Calculated properties

Cd8Rb3KCs4Sb4As4 [P1, #1] / HSE06 hybrid DFT / energy relative to the composition-weighted average of CsRbCd2SbAs and CsKCd2SbAs in their P1 forms: 0.229 meV/atom
Cs4K3RbCd8Sb4As4 [P1] / HSE06 hybrid DFT / energy relative to the composition-weighted average of CsRbCd2SbAs and CsKCd2SbAs in their P1 forms: -0.198 meV/atom